Crystal	Case	Method	Effective coordination number of Nb	Average length of bonds to Nb [Å]	Effective coordination number of Hf	Average length of bonds to Hf [Å]	Effective coordination number of Sr	Average length of bonds to Sr [Å]
Pbcn-phase HfO2 with Sr and Nb substituting 3.12% and 6.25% of the cations, respectively	no applied stress, one SQS realization with cell contents Hf29Nb2SrO64	r2SCAN+rVV10	5.5	1.987	5.8	2.080	6.0	2.382